Crystal	Symmetry	Theory	Mean atomic volume [Å3/atom]
ordered Ba0.5Ca0.5Te	P4/mmm	DFT (LDA)	36.2